Simulation summary

Compound, System, Functional, Remark, Carbon-13 contact hyperfine coupling [MHz], "Dipolar part of the ¹³C hyperfine interaction, (A∥ − A_iso)/2 [MHz]", Atomic spin population (Voronoi partitioning) [electrons]
4H-SiC, "N_C-O_C complex, 4H polytype, charge 0, spin 1/2, on the hexagonal site of C and the quasi-cubic site of C, about Cs symmetry, nucleus: C with 4 Si at 1.87 Å, 1.87 Å from the atom with the most spin, mean of 2 alike", DD-PBE0 on HSE06 geometries, this charge is never the stable one, 13.2, 3.05, 0.037